Calculations on MnB2VO6 (R-3) with LDA+U yield a magnetization M of 0.60 μB/atom. Calculations on PrLaAl2Si2 (Imm2, orthorhombic) with PBE yield a magnetization M of 0.39 μB/atom. Calculations on HfWFe2 (P4/mmm, tetragonal) with WC yield a magnetization M of 0.49 μB/atom. Calculations on Nb2MnSi6 (C222, orthorhombic) (ε_biax = +3% in the (001) plane) with PBE yield a magnetization M of 0.11 μB/atom. Calculations on SrPbRu2O6 (I-42m, tetragonal) with r²SCAN yield a magnetization M of 0.40 μB/atom. With HSE06, we obtain for MnSe2 (Pa-3, cubic) a magnetization M of 0.34 μB/atom. Experiment gives MnSe2 (P-3m1) a saturation moment per atom of 1.3 μB (monolayer, film, approximate, MBE-grown on GaSe-seeded GaAs). Calculations on Cd3MnFeO5 (Cm, monoclinic) with PBE+U yield a magnetization M of 0.00 μB/atom. With LDA, we obtain for Mn5FeGe2 (Amm2, orthorhombic) (shear strain of +4.5% between the [100] and [010] directions) a magnetization M of 1.03 μB/atom.